First-principles data

formula	symmetry	case	method	remark	⁹¹Zr isotropic hyperfine coupling constant [MHz]
monoclinic ZrO2	P21/c	Cl on O's site next to Hf on Zr's site, charge 0, spin 1/2, on the O site with 3 Zr at a mean 2.09 Å, about C1 symmetry, nucleus: Zr with 7 O at 2.03 to 2.32 Å, 4.02 Å from the atom with the most spin	PBEsol on HSE06 geometries	hardly checked against measurements for such a metal; much of the isotropic part may be the PAW potential's error; the isotropic part is numerically unsure by about 3 MHz; the orbital term is left out, and may be large; the isotropic part lacks core polarization	6.04